Calculated properties

| Compound | System | Method | Remark | Quadrupole coupling C_Q of ¹⁷O [MHz] | Field-gradient asymmetry η |
|---|---|---|---|---|---|
| underdense amorphous InGaZnO4 of density 4.75 g/cm³ | O atom (bonded to 2 In and 2 Zn; to 1 In and 2 Zn without the defect; 3.63 Å from the defect) at an O vacancy (charge 0; the missing O was bonded to 3 In; nearest metals In at 1.9 Å, In at 2.1 Å, In at 2.4 Å, Ga at 3.3 Å and Ga at 3.6 Å) | r²SCAN | such values missed their lab check; a learned potential made the glass | -2.23 | 0.49 |